As2S3 (Pnma) | AMSET without the carriers' screening of phonons (r²SCAN's bands fitted to HSE06's, with spin-orbit coupling) | μn at 600 K from AMSET: 17 cm² V⁻¹ s⁻¹ | S (AMSET, ne = 10¹⁹ cm⁻³, T = 600 K): -385 uV/K | electron mobility μe at 600 K along the second-highest-mobility axis (AMSET): 6 cm² V⁻¹ s⁻¹ | inverse electron lifetime due to polar phonons in the impurity-free crystal at 600 K: 248.2 per ps | polar optical phonon (POP) fraction of intrinsic electron scattering at 600 K: 91 % | electrical conductivity at an electron concentration of 10¹⁹ cm⁻³ and 600 K (AMSET): 26 S/cm
Li3SbO4 (lithium orthoantimonate) (P2/c) | r2SCAN | ΔHf: -2.0 eV per atom
In2Cs4S5 (P-1) | r²SCAN+rVV10 | bulk elastic modulus: 20 GPa
Al2Ta (Pnma) | r2SCAN | bulk elastic modulus: 150 GPa